{"compound": "Sn2TeSe6", "space_group": "C2/m", "system": "point defect Se_{i}, at the defect's most favorable μ limit", "method": "r2SCAN+rVV10 with HSE06 band edges", "remark": "further charges may be stable", "defect formation energy at the valence band maximum (q = +2) [eV]": 0.68, "defect formation energy at the valence band maximum (q = +1) [eV]": 1.14, "defect formation energy at the valence band maximum (q = 0) [eV]": 1.27, "defect formation energy at the valence band maximum (q = -1) [eV]": 2.18}
{"compound": "Sr3W2O9", "space_group": "C2/c", "system": "Sr vacancy diffusion, ion charge: 2, path: the easiest that leads in all three directions", "method": "r2SCAN on a learned potential's paths", "3D migration barrier [eV]": 3.59}